Calculated properties

Q: What does vdW-DF2 give for EtOH adsorbed on bare NiSi(010), in the setting Pnma, whose b is the shortest axis (molecularly adsorbed at 0.89 per nm²) (remark: the thin slab distorts; the surface is metastable, as it has a lower form)?
A: The d_min(O_ads-Si_surf) is 1.96 Å.